First-principles data

Task: estimate the r2SCAN meta-GGA result for BaGa (Pm-3m).
Answer: localized surface plasmon resonance quality factor −ε_1/ε_2 at 555 nm 0.85, reflectivity at 555 nm 71 %, T_vis (daylight, 10 nm thick film) 24 % and variation of reflectance R with polarisation at 555 nm 0 points